DFT results

When intermetallic CaYPd2Sn2 [#164] is calculated with GGA-PBEsol, the elastic constant C33 is 56.59 GPa, the elastic constant C44 is 34.22 GPa, the Poisson's ratio (Hill average) is 0.256, the longitudinal speed of sound in a polycrystal is 3.898 km/s, the transverse speed of sound in a polycrystal is 2.231 km/s and the elastic Debye temperature is 263.7 K. We ran MACE-MPA-0 (machine-learned potential) on intermetallic MnRh5Ag2 [#139] (remark: not the ground state; without LO-TO splitting) and found that its highest zone-center phonon frequency is 197 cm-1. When Ce2Ag2O2TeS [#74] is calculated with HSEsol, the net magnetic moment is 0.25 μB/atom. When PbGe8C7 [#156] is calculated with r²SCAN+rVV10, the mean distance to the nearest neighbour is 2.005 Å, the lattice constant a is 3.130 Å and the mean distance from the Pb site to its 3 nearest neighbours is 2.282 Å.